Computed values

RPBE//rev-vdW-DF2 predicts that NH₃* → NH₂* + H* on Ru(10-15) with 2.4 Me-amd per nm² (1.69 nm² cell, Me-amd: N,N'-dimethylacetamidinate) has an activation energy from the adsorbed reactant of 1.31 eV and an activation barrier for the back reaction starting from separately adsorbed products of 1.44 eV. RPBE//rev-vdW-DF2 gives the reaction MoO2(acac)2* → MoO2(CH3C(O)CC(CH3)O)(acac)* + H* on Mo(110) precovered with 5.7 CH3 per nm² (1.75 nm² cell, acac: acetylacetonate) an activation energy from the adsorbed reactant of 0.74 eV, a transition-state energy referenced to the vapor-phase reactant of 0.59 eV and an ETS(covered) − ETS(clean), both relative to the gas phase of 2.63 eV. optB88-vdW//rev-vdW-DF2 gives the reaction Ti(CH3)2Cp2* → Ti(CH2)(CH3)Cp2* + H* on Si-terminated C54-TiSi2(111) precovered with 5.5 I per nm² (1.82 nm² cell) (remark: the same calculation in rev-vdW-DF2 missed its lab check on clean surfaces' barriers; the surface itself rearranges; the layer rearranges into a higher form than its reference, and a lower one may exist) an activation energy from the adsorbed reactant of 1.50 eV. r2SCAN+rVV10//rev-vdW-DF2 predicts that the surface step CpRh(cod)* → CpRh(cyclo[CCH₂CH₂CHCHCH₂CH₂CH])* + H* on the Rh(211) surface (cod: 1,5-cyclooctadiene) (remark: the same calculation in rev-vdW-DF2 missed its lab check; an adsorbate's ring lies on the surface, and has nearly left its metal; the slab's lower magnetic state isn't used) has an activation energy from the adsorbed reactant of 0.33 eV. rev-vdW-DF2 gives the reaction Si(CH3)2(N(CH3)2)* → Si(CH3)(N(CH3)2)* + CH3* on W(110) (remark: this method missed its lab check) an activation energy from the adsorbed reactant of 0.56 eV. RPBE//rev-vdW-DF2 predicts that the reaction MoCp2* → Mo(cyclo[CCHCHCHCH])(Cp)* + H* on Si-terminated Mo5Si3(110) has an activation energy from the adsorbed reactant of 0.29 eV. rev-vdW-DF2 gives the reaction MoOCl4* → MoCl4* + O* on Si-terminated Mo3Si(110) precovered with 5.2 I per nm² (1.35 nm² cell) (remark: this method missed its lab check on clean surfaces' barriers; the layer rearranges into a higher form than its reference, and a lower one may exist) an activation energy from the adsorbed reactant of 1.26 eV and a transition-state energy referenced to the vapor-phase reactant of -1.01 eV. RPBE//rev-vdW-DF2 predicts that the reaction Ni(EtCp)2* → Ni(cyclo[C(CHCH3)CHCHCHCH])(EtCp)* + H* on Al/Ni-terminated NiAl(110) precovered with 2.4 (EtCp) per nm² (1.64 nm² cell) (remark: the barrier may be too high, as the path starts above the reactants' lowest state; the layer rearranges into a higher form than its reference, and a lower one may exist; the search may have missed a lower arrangement of the layer; the reactant is unbound in this method, so this means little) has an activation energy from the adsorbed reactant of 2.73 eV. RPBE//rev-vdW-DF2 predicts that the elementary step RuF₅* → RuF₄* + F* on the Al termination of RuAl(100) at 22.3 nm⁻² Ru precoverage (1.07 nm² cell) (remark: the layer rearranges into a lower form than its reference; an adsorbed state may be short-lived; it may split as it lands; the layer has a lower arrangement that the search missed; counts from the reactant's rearranged layer; the layer is metastable; further bonds break past the saddle) has an activation energy from the adsorbed reactant of 1.33 eV. optB88-vdW//rev-vdW-DF2 gives HfH(NH)F* → HfHF* + NH* on Hf/N-terminated HfN(100) (remark: the same calculation in rev-vdW-DF2 missed its lab check) an activation energy from the adsorbed reactant of 2.31 eV. r2SCAN+rVV10//rev-vdW-DF2 predicts that SiH₃SiHSiH₂* → SiH₂SiH* + SiH₃* on Co/Si-terminated CoSi₂(110) (remark: the same calculation in rev-vdW-DF2 missed its lab check; the saddle is mainly another motion than the bond's breaking) has an activation energy from the adsorbed reactant of 0.10 eV. RPBE//rev-vdW-DF2 predicts that the dissociation of adsorbed Ta(CH₃O)₄(NH₃) to adsorbed Ta(CH₃O)₄ and NH₃ on N-terminated ε-TaN(10-11) has an activation energy from the adsorbed reactant of 0.51 eV. r2SCAN+rVV10//rev-vdW-DF2 gives the reaction Zr(cyclo[CCHCHCHCH])Cl3* → ZrCl3* + cyclo[CCHCHCHCH]* on Si-terminated ZrSi2(021) (axes c < a < b) (remark: the same calculation in rev-vdW-DF2 missed its lab check; close to its periodic image, so may depend on the cell's size; DFT didn't follow the whole path) an activation energy from the adsorbed reactant of 1.04 eV. rev-vdW-DF2 predicts that the reaction Ni(CH2CHCH2)(Cp)* → Ni(CH2CHCH)(Cp)* + H* on Ni-terminated δ-Ni2Si(100) (axes b < a < c) (remark: this method missed its lab check; an adsorbate's ring lies on the surface, and has nearly left its metal) has an activation energy from the adsorbed reactant of 0.45 eV. optB88-vdW//rev-vdW-DF2 gives the reaction Sc(Me-amd)Cp2* → ScCp2* + Me-amd* on Al/Sc-terminated Al3Sc(111) precovered with 10.3 Sc per nm² (2.03 nm² cell, Me-amd: N,N'-dimethylacetamidinate) (remark: the same calculation in rev-vdW-DF2 missed its lab check on clean surfaces' barriers; the program warned about an electronic state; an adsorbate's ring lies on the surface, and has nearly left its metal; an adsorbed state may be short-lived; it may split as it lands; the barrier may be far too high, as the path may not begin at the reactant's lowest pose) an activation energy from the adsorbed reactant of 1.11 eV. rev-vdW-DF2 predicts that SiH₂Cl₂* → SiHCl₂* + H* on Co/Si-terminated CoSi(100) with 3.4 preadsorbed CH₂CHCH₂ per nm² (1.17 nm² cell) (remark: this method missed its lab check on clean surfaces' barriers; the layer rearranges into a higher form than its reference, and a lower one may exist; an adsorbed state may be short-lived; it may split as it lands) has an activation energy from the adsorbed reactant of 0.21 eV. optB88-vdW//rev-vdW-DF2 gives the reaction SiH3N(CH3)2* → N(CH3)2* + SiH3* on Si-terminated NiSi2(111) precovered with 15.6 Ni per nm² (1.15 nm² cell) (remark: the same calculation in rev-vdW-DF2 missed its lab check on clean surfaces' barriers) an activation energy from the adsorbed reactant of 1.22 eV and a transition-state energy referenced to the vapor-phase reactant of -0.97 eV. rev-vdW-DF2 predicts that the Al(CH₃)₃Cl* → Al(CH₃)₂Cl* + CH₃* step on Al-terminated D0₂₃ ZrAl₃(110) (remark: this method missed its lab check) has an activation energy from the adsorbed reactant of 0.35 eV. r2SCAN+rVV10//rev-vdW-DF2 predicts that the reaction cyclo[C(CH3)N(CH3)SiHN(CH3)]* → SiHN(C(CH3)(NCH3))(CH3)* on Ni(111) (remark: the same calculation in rev-vdW-DF2 missed its lab check; a lower path, on which other bonds change too, may exist) has an activation energy from the adsorbed reactant of 0.20 eV. r2SCAN+rVV10//rev-vdW-DF2 predicts that the reaction HCl* → Cl* + H* on Al/Cu-terminated θ-CuAl2(101) (remark: the same calculation in rev-vdW-DF2 missed its lab check) has an activation energy from the adsorbed reactant of 0.09 eV and a transition-state energy referenced to the vapor-phase reactant of -0.16 eV. optB88-vdW//rev-vdW-DF2 gives Si₃H₈* dissociation into SiH₃SiHSiH₃* and H* on the Si-terminated (112) surface of tetragonal WSi₂ with 8.0 preadsorbed Cl atoms per nm² (1.24 nm² cell) (remark: the same calculation in rev-vdW-DF2 missed its lab check on clean surfaces' barriers; the surface itself rearranges; the layer rearranges into a lower form than its reference; the layer has a lower arrangement that the search missed; counts from the reactant's rearranged layer; the top may be too high, as its layer is in a higher form than the reactant's; may include a further rebuilding of the surface) an activation energy from the adsorbed reactant of 1.65 eV. RPBE//rev-vdW-DF2 gives AlCl₃* → AlCl₂* + Cl* on Al/Ir-terminated IrAl(110) with 7.8 Cl/nm² preadsorbed (1.02 nm² cell) (remark: an adsorbed state may be short-lived; it may split as it lands; the layer rearranges into a higher form than its reference, and a lower one may exist; only an estimate, as no saddle converged; the reactant is unbound in this method, so this means little) an activation energy from the adsorbed reactant of 0.39 eV. rev-vdW-DF2 gives the surface reaction N₂H₄(ads) → 2 NH₂(ads) on Ir(111) with CH₂CHCH₂ preadsorbed at a coverage of 2.9 nm⁻² (1.03 nm² cell) (remark: this method missed its lab check on clean surfaces' barriers; the layer rearranges into a higher form than its reference, and a lower one may exist) an activation energy from the adsorbed reactant of 0.19 eV, an activation barrier for the back reaction starting from separately adsorbed products of 1.41 eV and an ETS(covered) − ETS(clean), both relative to the gas phase of 0.54 eV. optB88-vdW//rev-vdW-DF2 gives the elementary step Nb(CH₃)₃Cl₂* → Nb(CH₂)(CH₃)₂Cl₂* + H* on the Si termination of NbSi₂(10-12) at 7.8 nm⁻² Cl precoverage (1.53 nm² cell) (remark: the same calculation in rev-vdW-DF2 missed its lab check on clean surfaces' barriers; the surface itself rearranges; an adsorbed state may be short-lived; the layer has a lower arrangement that the search missed; the layer rearranges into a higher form than its reference, and a lower one may exist) an activation energy from the adsorbed reactant of 2.02 eV.